Computed values

| Formula | Symmetry | System | Functional | Remark | Result |
|---|---|---|---|---|---|
| Cr3Si-type Nb3Pt | - | - | LDA (VWN) | doubtful | DOS near EF (about ±0.4 eV) 1.035 states/eV per atom |
| InGaSSe | Cm | sheet, 2 layers | PBE0@PBE | - | calculated Eg (direct) 2.830 eV |